Calculated properties

Within r2SCAN+rVV10, a vacuum-separated HfO2 (110) slab containing 8 cation planes and constructed from the non-centrosymmetric orthorhombic structure (space group Pca2_1) (polar c axis, coverage of 4 H2O per 36 Å² on each face) (remark: not checked against measurements) is found to have a cation-plane spacing d(1–2), numbered from the outermost plane, mean of top and bottom of 1.592 Å, a cation-plane spacing d(2–3), numbered from the outermost plane, mean of top and bottom of 2.025 Å, a cation-plane spacing d(3–4), numbered from the outermost plane, mean of top and bottom of 1.592 Å and a cation-plane spacing d(4–5), numbered from the outermost plane, mean of top and bottom of 2.033 Å.
Within RPBE//r2SCAN+rVV10, H2 adsorbed on a full inhibitor layer of benzaldehyde (bound by benzaldehyde → C7H5O* + ½ H2; 2.0 per nm²) on bare (110) face of tungsten (simulation cell cross-section 1.48 nm²) (remark: r2SCAN+rVV10 missed its lab check on layers' densities and losses) is found to have an adsorption energy for molecular (undissociated) adsorption, negative if favorable of 0.12 eV.
oxygen vacancy (V_O) close to the interface between amorphous HfO2 and amorphous InGa3Zn2O8 (5.5 Å into the amorphous HfO2 from interface 2, total charge +2, reaction: H in the O vacancy + H on a nearby anion → the vacancy + H2) was studied in HSE06 + transition-state theory with a kT/h prefactor (remark: one path at one site in one model; not checked against measurements), where its common logarithm of the forward rate coefficient in s⁻¹, with zero-point correction, at 125 °C equals -8.6 and its common logarithm of the forward rate coefficient in s⁻¹, with zero-point correction, at 400 °C equals 0.4.
cubic ZrB12 (Fm-3m, cubic) was studied in rev-vdW-DF2, where its phonon cutoff frequency ν_max, excluding LO–TO splitting equals 1090 cm⁻¹, its E_ZPE equals 0.116 eV atom⁻¹ and its vibrational entropy S_vib(298 K), per mol f.u. equals 123.3 J/(mol K).
the gas-phase dissociation TiCl3(OiPr) → TiCl2(OiPr) + Cl was studied in PBE0-D3(BJ)//ωB97X-D3(BJ) (remark: not checked against measurements), where its BDE(0 K) equals 3.97 eV.
4H-SiC (P63mc) doped with tin to 3.0×10²¹ cm⁻³ (6.25% of the silicon sites) (dopants: neutral and periodic, site: hexagonal, neighbors: 4 C, lattice: undoped r2SCAN, site symmetry: 3m, SOC: off) was studied in r²SCAN (remark: not checked against measurements; another form is close in energy, and other methods may prefer it), where its number of free carriers per dopant atom in the host bands equals 0.00.
HI adsorbed on Al/Ni-terminated NiAl(110) precovered with 10.7 O per nm² (0.94 nm² cell) was studied in RPBE//rev-vdW-DF2 (remark: the same calculation in rev-vdW-DF2 missed its lab check on clean surfaces; the surface itself rearranges; an adsorbed state may be short-lived; it binds differently on the clean surface), where its change in adsorbate binding energy from the clean surface (positive = weakened, negative = strengthened) equals 0.22 eV.
Within HSE06 + transition-state theory with a kT/h prefactor, a Si dangling bond (backed by three Si, a model of the Pb1 centre) near the interface of SiO2 on Si(001) (model 2) (1.1 Å into the Si from interface 2, total charge +1, reaction: Si-H + H in a bond of the channel → bare Si + H2) (remark: one path at one site in one model; an end point may not be fully relaxed; this method missed its lab check) is found to have a common logarithm of the forward rate coefficient in s⁻¹, with zero-point correction, at 125 °C of 2.6, a common logarithm of the forward rate coefficient in s⁻¹, with zero-point correction, at 400 °C of 7.1, a zero-point-corrected log10 of the reverse reaction rate in s⁻¹ at 125 °C of 7.9 and a zero-point-corrected log10 of the reverse reaction rate in s⁻¹ at 400 °C of 10.2.
In vacancy in freestanding monolayer InSe was studied in HSE (remark: such sites, shapes and spins missed their lab check), where its N_↑ − N_↓ (q = +2) equals 1 μB, its N_↑ − N_↓ (q = +1) equals 0.0 μB, its N_↑ − N_↓ (q = 0) equals 1 μB and its N_↑ − N_↓ (q = -1) equals 0.0 μB.
Within DD-PBE0, the peroxide state of self-trapped holes (charge +2) in amorphous In-Ga oxide with cation ratio In:Ga = 3:1 (on atoms no more than a few Å from an O site at the VB top that originally had 2.05 Å, 2.14 Å and 2.19 Å bonds to In) (remark: a learned potential made the glass; not checked against measurements, and a related check on crystals missed; a single hole may be bound too weakly; one site in one model; a lower form of another sort isn't counted) is found to have an effective correlation energy U of -1.78 eV.
A Ga atom (neighbours O at 1.82, 1.82, 1.84 and 1.96 Å; nearest metal Zn at 2.95 Å; 2.44 Å from the defect) at interstitial H (charge +1; as a hydroxyl; nearest metals Ga at 2.4 Å, In at 2.7 Å, In at 2.7 Å, Ga at 2.9 Å and Ga at 3.1 Å) in amorphous In-Ga-Zn-O (In:Ga:Zn = 4:1:1) was studied in r²SCAN (remark: not checked against measurements; a learned potential made the glass; without the cell's charged background, about 0.2 eV higher per unit of positive charge; with the core hole its sign may differ), where its initial-state Ga 1s core-level shift (CLS) from the mean Ga binding energy in the defect-free film equals 0.26 eV and its initial-state ΔBE(Ga 1s) vs. the same atom without the defect equals 0.54 eV.
Within B2GP-PLYP-D3(BJ)//ωB97X-D3(BJ), the gas-phase ion-pair formation e⁻ + SiH3(dmae) → SiH3⁻ + dmae⁺ (rearranged) + e⁻ (dmae: 2-dimethylaminoethoxo) (remark: not checked against measurements) is found to have a minimum energy thermochemically required for the reaction at 0 K of 8.27 eV.